Computed values

cubic ZnSb2 (zinc antimonide) (Pa-3, #205)
functional: LDA
lowest optical-branch frequency at the BZ center (negative for an imaginary mode): 36.23 cm-1

InGaS2 (P-6m2)
functional: PBE+D3
lowest optical-branch frequency at the BZ center (negative for an imaginary mode): 23.46 cm-1

In2TeSe, sheet, +2.25% biaxial strain in its plane
functional: PBE
lowest optical-branch frequency at the BZ center (negative for an imaginary mode): 33.26 cm-1

Hf2ZrSe6 (P-3m1), +1.6% biaxial strain in the (0001) plane
functional: SevenNet-0+D3(BJ) (machine-learned potential)
lowest optical-branch frequency at the BZ center (negative for an imaginary mode): 18.20 cm-1

WGe2SiO8 (P3)
functional: SevenNet-0 (machine-learned potential)
lowest optical-branch frequency at the BZ center (negative for an imaginary mode): -121.2 cm-1

BiSbO4 (Cmmm), at 8 GPa
functional: SevenNet-l3i5+D3(BJ) (machine-learned potential)
lowest optical-branch frequency at the BZ center (negative for an imaginary mode): -37.05 cm-1

anatase-type tin(IV) oxide, biaxial ε∥ = +1.2%, (001) plane
functional: revPBE+D3(BJ)
lowest optical-branch frequency at the BZ center (negative for an imaginary mode): 140.0 cm-1
mean clamped-ion dielectric constant: 4.272
directionally averaged long-wavelength refractive index: 2.067
experiment: unstrained SnO2 (P42/mnm): refractive index = 2.1; unstrained SnO2 (rutile, P42/mnm): electronic permittivity = 3.92 (low temperature)

hexagonal InScO3 (indium scandium oxide) (P6_3/mmc, #194)
functional: PBEsol
lowest optical-branch frequency at the BZ center (negative for an imaginary mode): 69.31 cm-1

MgZnO2 (R3m), -1.5% biaxial strain in the (10-10) plane
functional: PET-OMAD-S (machine-learned potential)
lowest optical-branch frequency at the BZ center (negative for an imaginary mode): 110.1 cm-1

monoclinic Bi2ScAlO6 (bismuth scandium aluminum oxide) (C2/m, #12)
functional: MACE-MPA-0 (machine-learned potential)
lowest optical-branch frequency at the BZ center (negative for an imaginary mode): -217.3 cm-1

monoclinic Te2SiO6 (P2_1/c, #14)
functional: SevenNet-l3i5 (machine-learned potential)
lowest optical-branch frequency at the BZ center (negative for an imaginary mode): 59.21 cm-1

rhombohedral CdZnS2 (cadmium zinc sulfide) (R3m, #160), biaxial ε∥ = -0.5%, (10-10) plane
functional: PBEsol
lowest optical-branch frequency at the BZ center (negative for an imaginary mode): 52.61 cm-1

orthorhombic Ta-W compound TaW (Cmmm, #65), -3.6% biaxial strain parallel to (100), zero out-of-plane strain
functional: PBEsol
lowest optical-branch frequency at the BZ center (negative for an imaginary mode): 154.8 cm-1

AgAlSSe (R3m), +3% biaxial strain in the (0001) plane, other dimensions held
functional: revPBE+D3(BJ)
lowest optical-branch frequency at the BZ center (negative for an imaginary mode): 42.68 cm-1

orthorhombic Rh-Cu compound RhCu3 (Cmme, #67)
functional: PET-OMat-S (machine-learned potential)
lowest optical-branch frequency at the BZ center (negative for an imaginary mode): -87.02 cm-1

wurtzite cadmium(II) telluride (P6_3mc, #186)
functional: WC
lowest optical-branch frequency at the BZ center (negative for an imaginary mode): 25.53 cm-1